{"formula": "monoclinic NbS2Cl2", "sg": "C2/m, #12", "case": "freestanding sheet, number of layers: 2", "xc": "HSE06", "valence band maximum below the vacuum level [eV]": 6.17}
{"formula": "hexagonal CuNi", "sg": "P-6m2, #187", "xc": "GGA-PBEsol", "N(E) within ~0.2 eV of E_F [states/eV per atom]": 0.886, "mean Fermi velocity ⟨v_F⟩ [10⁵ m/s]": 3.232, "spin polarization near E_F [%]": -24.70, "maximum site-projected spin moment [Bohr magnetons]": 0.189}
{"formula": "Hf2ZrSe3Te3", "sg": "Cm", "case": "sheet, 1 layer", "xc": "GGA-PBEsol", "workfunction [eV]": 4.91}
{"formula": "tetragonal BaTiO3", "sg": "P4mm", "case": "neutral O vacancy (2-fold site), 40-atom cell", "xc": "r²SCAN", "total magnetic moment per cell [Bohr magnetons]": 1.997, "maximum site-projected spin moment [Bohr magnetons]": 0.161}